Calculated properties

1. AsCeSb in P4/nmm, No. 129: HSE06 volume 24.7 Å³ per atom
2. AlRh6Zr in P4/mmm, No. 123: MS2 calculated band gap 0.00 eV